Calculated properties

formula  symmetry  system  method  remark  result
alpha-quartz SiO2  P3221  C on O's site next to a vacancy of O, net spin 1 μB at charge -1 and 0 μB at charge -2  r2SCAN + one-dimensional multiphonon theory with HSE06 coupling  the repulsion is overstated; such values missed their lab check badly, and real capture can be far faster  direct multiphonon-emission cross section for conduction-band electron capture at 300 K, q = -1 1.4e-18 cm²
hexagonal lanthana  -  complex of fluorine on the oxygen site and silicon on the lanthanum site, charge +1, spin 1/2, on the O site with 6 La at a mean 2.73 Å, about C1 symmetry, nucleus: La with 7 O at 2.32 to 2.88 Å, 3.76 Å from the atom with the most spin  PBEsol on HSE06 geometries  this charge is never the stable one; the cell is far too small for this state  atomic spin population (Voronoi partitioning) 0.107 electrons
monoclinic P21/c Hf₀.₅Zr₀.₅O₂ with 18.8% cation-site Ho doping and 4.69% of O sites vacant for charge compensation  -  stress-free, one quasi-random Hf13Zr13Ho6O61 cell  LDA  not checked against measurements  minimum pseudocubic lattice parameter 5.138 Å; intermediate pseudocubic lattice parameter 5.172 Å; largest pseudocubic lattice parameter 5.270 Å
polar orthorhombic (Pca21) ZrO2 with Ce on 6.25% of the cation sites  -  clamped to the polar phase's (001) plane at +2% biaxial strain, in its own lowest orientation, one quasi-random Zr30Ce2O64 cell  r²SCAN  not checked against measurements  energy referenced to the polar Pca21 film -11.3 meV per formula unit
borophosphosilicate glass (BPSG) with 3 B and 2 P atoms per 14 Si atoms (Si₂₈B₆P₄O₇₅ cell)  -  reaction B-O + CH3OH → B-OCH3 + H-O of one molecule with one B-O bond, at one 1.37 Å bond picked for a low transition state, with the attacked B bonded to 3 O, and the leaving O to 1 B and 1 Si at an angle of 125° to the bond  r2SCAN+rVV10  not checked against measurements; the glass is a bond-switching model  pre-reactive complex energy relative to the separated reactants (free molecule and empty glass) -0.68 eV
monoclinic hafnia  -  complex of indium on the hafnium site and lithium in an interstitial position, charge 0, atom: Li with 5 O at 1.86 to 2.11 Å, 1 In at 2.36 Å and 1 Hf at 2.62 Å, part of the defect  r²SCAN  -  ground-state Bader charge of Li 0.83 e
non-crystalline Ga-Zn oxide of metal composition Ga:Zn = 2:1  -  O atom (neighbours Ga at 1.84 Å (which has 4 O), Ga at 1.95 Å (3 O), Zn at 2.03 Å (4 O), Zn at 2.38 Å (5 O); 3.26 Å from the defect) at an O vacancy (charge 0; the missing O was bonded to 2 Ga and 1 Zn; nearest metals Ga at 1.5 Å, Ga at 1.5 Å, Zn at 2.3 Å, Ga at 2.9 Å and Ga at 3.3 Å), 1 eV broadening, energy scale calibrated to ZnO's measured peak  r2SCAN with a full core hole  such values missed their lab check; a learned potential made the glass  leading-edge position of the O K-edge XAS at σ_abs = 0.25 Mb 532.44 eV; spectral centroid E_c of the oxygen K-edge absorption in the range 528 to 548 eV 538.62 eV; 1st peak energy in O K-XANES (of 2 peaks) 534.1 eV; energy of the 2nd of 2 peaks in the O K-edge XANES 538.3 eV
orthorhombic Ru₂Si  No. 62  unsupported nanowire of diameter 0.87 nm with its axis along [100], made, 24 atoms per repeat, as Ru16Si8, 300 K, current along the wire, by projection on atomic spheres  r²SCAN  partly reconstructed from the ideal cut  fraction of the ballistic conductance carried by undercoordinated atoms 70.0 %
the reaction Al(N(CH3)2)2(Me-amd)* → Al(N(CH3)2)2* + Me-amd* on Al-terminated Ni2Al3(10-11)  -  Me-amd: N,N'-dimethylacetamidinate  harmonic transition-state theory on rev-vdW-DF2  this method missed its lab check on barriers; the barrier may be far too high, as the path may not begin at the reactant's lowest pose; no saddle, as the path falls straight to the products  lg(k_fwd/s⁻¹) at 200 °C 8.5; lg(k_fwd/s⁻¹) at 300 °C 9.4; lg(k_fwd/s⁻¹) at 400 °C 10.1; lg(k_rev/s⁻¹) at 300 °C, site-normalised, unit coverages 4.8; log10 γ at 300 °C, γ = reaction probability per gas-surface collision 0.0
cubic platinum (Pt)  No. 225  freestanding (111) thin film (t = 1.13 nm), 5 atomic layers, with 7.5 H atoms/nm² adsorbed in an ordered layer on the top face, 300 K, current along [1-21]  GGA-PBEsol  not checked against measurements  Sharvin conductance per unit width with E_F shifted by -0.2 eV 25.1 G₀/nm; Sharvin conductance per unit width with E_F shifted by -0.1 eV 26.3 G₀/nm; Sharvin conductance per unit width with E_F shifted by +0.1 eV 20.2 G₀/nm; Sharvin conductance per unit width with E_F shifted by +0.2 eV 18.2 G₀/nm
C  Fd-3m  Hf on C's site, charge +1, spin 1/2, about Cs symmetry, nucleus: C with 4 C at 1.51 to 1.55 Å, 2.19 Å from the atom with the most spin, mean of 2 alike  DD-PBE0 on HSE06 geometries  -  A_iso(¹³C) 6.62 MHz; dipolar part of the ¹³C hyperfine interaction, (A∥ − A_iso)/2 2.31 MHz; atomic spin population (Voronoi partitioning) 0.014 electrons
monoclinic ZrO2  P21/c  C on O's site next to N on O's site, charge +3, on the O site with 3 Zr at 2.05 to 2.16 Å, atom: N with 1 C at 1.18 Å and 3 Zr at 2.37 to 2.80 Å, part of the defect  r²SCAN  -  ground-state Bader charge of N -1.54 e
Au/Mo(100) (single adatom)  -  -  r2SCAN+rVV10  this method missed its lab check on metal adatoms; the slab's magnetism may be an artefact  adsorption energy referenced to the isolated gas-phase atom (negative if bound) -4.529 eV
rutile stannic oxide  No. 136  complex of indium on the tin site and indium on the tin site, in its lowest form at each charge  DD-r2SCAN  the pair may not be bound; not checked against measurements  minimum principal component of the elastic dipole tensor, charge state -2, Fermi level at the valence band maximum (positive for expansion) 13.4 eV; intermediate principal double-force moment of the defect (elastic dipole, positive = expansive), charge -2, Fermi level at the top of the valence band 14.0 eV; highest elastic dipole principal value for the defect with charge -2, Fermi level at the top of the valence band (expansion positive) 16.0 eV
a-InGaZnO (In:Ga:Zn = 1:3:2)  -  O atom (bonded to 1 In, 1 Ga and 1 Zn; 2.84 Å from the defect) at an O vacancy holding one H (charge -1; as H on metal; the missing O was bonded to 2 Ga and 1 Zn; nearest metals Ga at 1.5 Å, Ga at 1.7 Å, Zn at 2.3 Å, Ga at 3.2 Å and Ga at 3.3 Å)  r²SCAN  not checked against measurements; a learned potential made the glass; metals trap two of the electrons, and in HSE06 such forms are almost never as stable as charge +1; without the cell's charged background, about 0.2 eV higher per unit of positive charge; with the core hole its sign may differ  initial-state O 1s binding energy relative to the average for oxygen in the defect-free film -0.31 eV; O 1s binding energy shift in the initial-state approximation, relative to the same atom without the defect -0.26 eV
hydrolysis of the Ge–O bond of Ge(OH)₃-OSiH₃ (a cluster model of SiGe oxide) in aqueous solution  -  2 further explicit waters, in pure water, associative path  ωB97M-V/C-PCM//B3LYP-D4  this method missed its lab check  G(reactant complex) − G(separated reactants) at 25 °C 13.9 kJ mol⁻¹; Gibbs energy change from the separated reactants to the first intermediate (adduct) at 25 °C 26.7 kJ mol⁻¹; ΔG(IM2) relative to isolated reactants (adduct, T = 25 °C) 64.1 kJ mol⁻¹; Gibbs energy ΔG of transition state 3 (involving 2 hydrogen transfers) at 25 °C referenced to the reactants at infinite separation 69.5 kJ mol⁻¹; ΔG(INT3, adduct) vs. separated reactants at 25 °C 41.5 kJ mol⁻¹; G(product complex) − G(separated reactants) at 25 °C 26.5 kJ mol⁻¹
amorphous In-Ga-Zn oxide (In:Ga:Zn = 3:1:1)  -  In atom (bonded to 5 O at 2.09 to 2.29 Å), defect-free, quenched sample 6  r2SCAN with semicore states  such values missed their lab check, which had only other elements; a learned potential made the glass  ¹¹⁵In quadrupolar coupling constant C_Q 322 MHz
cubic cobalt aluminide (CoAl)  No. 221  carbon atoms inserted at random interstitial positions, 2.8 per 100 lattice sites, begun with parallel moments  GGA-PBEsol  -  crystallographic density D_x 6.21 g/cm3; volume change relative to the perfect crystal with the same number of lattice sites (uncertainty at least 0.5 percentage points) 3.1 %
Si₂H₆* → SiH₃SiH₂* + H* step on CoSi₂(111) with Si termination and 4.0 Cp per nm² preadsorbed  -  1.49 nm² cell  RPBE//rev-vdW-DF2  the layer has a lower arrangement that the search missed; the reactant is unbound in this method, so this means little  activation energy from the adsorbed reactant 1.85 eV
rhombohedral perovskite LAO  -  complex of fluorine on the oxygen site and magnesium on the aluminum site, in its lowest form at each charge  DD-r2SCAN  rough, as the host's stress is far from linear; not checked against measurements  d(E_T − E_V)/dp, +2/+1 level -10 meV/GPa; pressure dependence of the (+2/+1) level depth below E_C, d(E_C − E_T)/dP 1 meV/GPa
non-crystalline In-Ga oxide of metal composition In:Ga = 1:1  -  Ga atom (bonded to 4 O at 1.79 to 1.89 Å) (the higher in coupling of 2 such), defect-free, quenched sample 5  LAK on r2SCAN geometries  such values missed their lab check; a learned potential made the glass  ⁷¹Ga quadrupolar coupling constant C_Q -15.5 MHz
non-crystalline In-Ga oxide of metal composition In:Ga = 2:1  -  O atom (bonded to 4 In; 2.93 Å from the defect) at interstitial H (charge +1; as a hydroxyl; nearest metals In at 2.5 Å, In at 2.6 Å, Ga at 2.6 Å, In at 3.0 Å and In at 3.3 Å)  LAK on r2SCAN geometries  such values missed their lab check; a learned potential made the glass; the sign means little, as η is near 1  ¹⁷O QCC (C_Q) -1.96 MHz
initially bare Si(100), with buckled dimers (p(2×2)), after adding 13.5 F per nm²  -  one impact of a neutral 50 eV Ar atom, incident at 30° from the normal, on a line that passes 1.53 Å from F 1.0 Å above the top and 1.74 Å from F 0.9 Å above the top, slab at 0 K, at the moment of the greatest force on the projectile  PBEsol on r2SCAN geometries  not checked against measurements; one trajectory, not a mean  P.E. w.r.t. the resting slab and a non-interacting projectile 17.17 eV
SiO₂ on Si₀.₇₅Ge₀.₂₅(110) strained to the silicon lattice  -  Si dangling bond (backed by three Si, a centre of the Pb family) near the interface, 0.7 Å into the Si0.75Ge0.25 from interface 2, total charge 0, reaction: Si-H → H in one of that atom's back bonds  HISS  one path at one site in one model; the end is hardly a minimum; the same calculation in HSE06 missed its lab check  reverse energy barrier 0.03 eV; energy change of the reaction (products minus reactants) 2.14 eV